First-principles data

Calculations on monoclinic Bi8Ca8GaSe32Y7 [Cm, monoclinic] with HSEsol yield a net magnetic moment of 0.00 μB/atom.
Calculations on tetragonal Ga7LiSr2 [P-4m2, tetragonal] with r2SCAN yield a net magnetic moment of 0.00 μB/atom.
With r2SCAN, we obtain for Mg3Ga [Pm-3m] a net magnetic moment of 0.00 μB/atom.
Calculations on Ba3PbSn12O16 [P-6] with r2SCANh yield a net magnetic moment of 0.00 μB/atom.
With r2SCAN, we obtain for hexagonal GeHgSr [P63mc, hexagonal] a net magnetic moment of 0.00 μB/atom.
Calculations on hafnium lead carbide MAX phase with r2SCAN yield a net magnetic moment of 0.00 μB/atom.
Calculations on scheelite-type SrMoO4 [I41/a] with vdW-DF-cx yield a net magnetic moment of 0.00 μB/atom.
Calculations on cubic CdMg3S4 [P-43m, cubic] with HSE06 yield a net magnetic moment of 0.00 μB/atom.
Calculations on trigonal Al15BGa32O72 [P3, trigonal] with r2SCAN yield a net magnetic moment of 0.00 μB/atom.
With r2SCAN, we obtain for K3AlO3 [C2/m] a net magnetic moment of 0.00 μB/atom.
Calculations on tetragonal MoNb3 [P4/mmm, tetragonal] with r2SCAN yield a net magnetic moment of 0.00 μB/atom.
With r2SCAN, we obtain for rhombohedral Al54AsN53 [R3, rhombohedral] a net magnetic moment of 0.00 μB/atom.